DFT results

Formula	Case	Method	Remark	Result
MoCl5(ads) → MoCl4(ads) + Cl(ads) on MoSi2(112) (tetragonal, Si termination, Mo precoverage 19.4 nm⁻²)	1.24 nm² cell	harmonic transition-state theory on r2SCAN+rVV10//rev-vdW-DF2	the same calculation in rev-vdW-DF2 missed its lab check on clean surfaces' barriers; the saddle has no imaginary mode on a rigid slab; may be too fast, as any rise to the separated fragments isn't counted; further bonds break past the saddle	log10 of the reactive sticking coefficient at 300 °C 0.0
splitting of surface-bound N2H4 into 2 surface-bound NH2 fragments on molybdenum(110) with a pre-existing oxygen coverage of 10.7 atoms per nm²	1.12 nm² cell	harmonic transition-state theory on r2SCAN+rVV10//rev-vdW-DF2	the same calculation in rev-vdW-DF2 missed its lab check on clean surfaces' barriers; the layer has a lower arrangement that the search missed; any barrier to entering the layer is left out	log₁₀ of the reaction probability per gas-surface collision at 300 °C, without blocking by the layer 0.0
the reaction Ir(acac)3* → Ir(acac)2* + acac* on Ir(111) precovered with 1.2 acac per nm²	1.61 nm² cell, acac: acetylacetonate	harmonic transition-state theory on rev-vdW-DF2	this method missed its lab check on clean surfaces' barriers; the barrier may be far too high, as the path may not begin at the reactant's lowest pose; any barrier to entering the layer is left out; DFT didn't follow the whole path; may be too fast, as any rise to the separated fragments isn't counted	log₁₀ of the reaction probability per gas-surface collision at 300 °C, without blocking by the layer -6.1
reaction Cu(iPr-amd)* → Cu(CH3CH(CH2)NC(CH3)NCH(CH3)CH3)* + H* on Al-terminated θ-CuAl2(001) precovered with 21.9 Cu per nm²	1.83 nm² cell, iPr-amd: N,N'-diisopropylacetamidinate	harmonic transition-state theory on RPBE//rev-vdW-DF2	the surface itself rearranges; counts from the reactant's rearranged layer; the top may be too high, as its layer is in a higher form than the reactant's; the layer is metastable; may be too fast, as any rise to the separated fragments isn't counted	log10 of the reactive sticking coefficient at 300 °C -0.2
reaction Ru(EtCp)2* → Ru(EtCp)* + (EtCp)* on Ru(0001) precovered with 5.0 O per nm²	1.59 nm² cell	harmonic transition-state theory on optB88-vdW//rev-vdW-DF2	the same calculation in rev-vdW-DF2 missed its lab check on clean surfaces' barriers; a lower path, on which other bonds change too, may exist; the path may rise further; any barrier to entering the layer is left out; only an estimate, as no saddle converged; may be too fast, as any rise to the separated fragments isn't counted	log₁₀ of the reaction probability per gas-surface collision at 300 °C, without blocking by the layer -6.4
RhCl(CO)2(ads) → Rh(CO)2(ads) + Cl(ads) on Rh(111) at a B precoverage of 23.8 nm⁻²	1.01 nm² cell	harmonic transition-state theory on optB88-vdW//rev-vdW-DF2	the same calculation in rev-vdW-DF2 missed its lab check on clean surfaces' barriers; the layer has a lower arrangement that the search missed; the barrier may be too high, as the path starts above the reactants' lowest state; the saddle has no imaginary mode on a rigid slab; the surface itself rearranges; the layer rearranges into a lower form than its reference; may be too fast, as any rise to the separated fragments isn't counted	log10 of the reactive sticking coefficient at 300 °C 0.0
AlH(CH3)2* fragmentation step giving AlH(CH3)* + CH3* on an IrAl(110) slab with an Al/Ir mixed termination	-	harmonic transition-state theory on r2SCAN+rVV10//rev-vdW-DF2	the same calculation in rev-vdW-DF2 missed its lab check on barriers; it probably has a faster way to split	log10 of the reactive sticking coefficient at 300 °C 0.0